DFT-r2SCAN predicts that tetragonal Ta₄FeGa [P4/mmm] has a largest atomic moment of 2.30 μB, a magnetisation of 0.00 T, a size of the spin polarisation at Fermi level of 0.00 % and a lead of parallel spins over the best other order of -7 meV per magnetic atom.
DFT-r2SCAN predicts that hexagonal Ta₂MnAl₃ [P6₃/mmc] has a largest atomic moment of 2.97 μB, a magnetisation of 0.00 T, a size of the spin polarisation at Fermi level of 0.00 % and a lead of parallel spins over the best other order of -160 meV per magnetic atom.